Simulation summary

Al2 Co1 Ta1 (110) (space group No. 123), slab thickness = 8.0 Å | r²SCAN | mean nearest-neighbor separation 2.516 Å | film thickness (nucleus to nucleus) 6.115 Å | shortest interatomic distance d_min 2.430 Å
Al2 Cd1 O6 Sn1 (space group No. 164), neutral V_O defect (next to 3 Al), 30-site supercell, all Δμ = 0 relative to the elemental phases | LDA | energy of formation 6.31 eV
O3 Sr1 Ti1 (112̄0) (space group No. 148), slab thickness = 5.4 Å | HSE06 | electron affinity χ 1.52 eV; vs experiment: O3 Sr1 Ti1 (Pm-3m): electron affinity 3.9 eV
Hf2 Pt1 Se6 Te2 V1 (space group No. 6) | r2SCAN+D3(BJ) | net spin moment 0.12 μ_B/atom
Ru2RhCo5 (space group P3m1), Ni substituting for Co (next to 12 Co), 5% Ni | r²SCAN | average DOS within approximately ±0.4 eV of the Fermi level 0.955 states/eV per atom | spin polarisation of the electronic states near the Fermi level -21.35 % | net spin magnetisation per cell 36.25 μB | largest local magnetic moment (spin contribution) 1.985 μB
Ag1 Cr2 S4 (001) (space group No. 12), slab thickness = 10.5 Å | LDA (remark: doubtful: it includes the strain energy of another functional's geometry) | specific surface energy 0.92 J/m^2
S8 Sn1 Ti1 Zr2 (space group No. 10), Te_S defect (site 2 of 4), 1/16 substitution | rVV10 | substitution energy 1.38 eV
Pd4 Si2 Sr1 (space group No. 136), neutral Bᵢ defect, 28-site supercell, all Δμ = 0 relative to the elemental phases | LDA (remark: doubtful: it includes the strain energy of another functional's geometry) | energy of formation 0.76 eV